Calculated properties

Q: What does DFT-PBEsol give for Mg3Zn5O8 [Pm]?
A: The average distance from Zn to its 4 nearest neighbors is 1.979 Å and the average distance from Mg to its 4 nearest neighbors is 1.969 Å.

Q: What does hybrid DFT (HSE06) give for ZnCd₂S₃ [Cc]?
A: The average distance from Zn to its 4 nearest neighbors is 2.363 Å.

Q: What does DFT-PBEsol give for Mg2ZnCdS3Se [Amm2]?
A: The average distance from Zn to its 4 nearest neighbors is 2.388 Å.

Q: What does DFT (r2SCAN) give for Zn₄MgCdTe₆ [Cm]?
A: The average distance from Zn to its 4 nearest neighbors is 2.670 Å and the average distance from Mg to its 4 nearest neighbors is 2.757 Å.